First-principles data

Q: What does ωB97M-V/SMD//B3LYP-D4 give for TS2 (WO$_2$(OH)-OWO$_2$OH + NH$_3$, W–O cleavage, WO$_3$ cluster model, aq.) (3 further explicit waters, etchant at 1 mol/L, a path on which the metal first binds the new group; at this point: W-O breaks)?
A: The W-O Wiberg bond order (bond to the leaving group) is 0.06 and the intrinsic atomic orbital charge on the leaving O is -0.72 e.

Q: What does ωB97M-V/SMD//B3LYP-D4 give for the second intermediate along the pathway by which HF breaks the W–O bond of WO$_2$(OH)-OWO$_2$OH (a cluster representing WO$_3$) in water (6 further explicit waters, etchant at 1 mol/L, a path on which the metal first binds the new group; at this point: with the bond whole and a new group other than water on the metal)?
A: The W-O Wiberg bond order (bond to the leaving group) is 0.24, the intrinsic atomic orbital charge on the central W is 2.11 e, the intrinsic atomic orbital charge on the leaving O is -0.83 e and the W-F Wiberg bond order (new bond) is 0.57.